Formula  Symmetry  Case  Theory  Electron affinity [eV]  measured
ThTi2O6  C2/m  (010) surface, 7.6 Å film  r2SCAN  3.14  -
rhombohedral antimony selenide  R-3m, no. 166  two-dimensional crystal, 1L nanosheet  LDA  5.13  Sb2Se3 (Pnma): electron affinity = 4.15 eV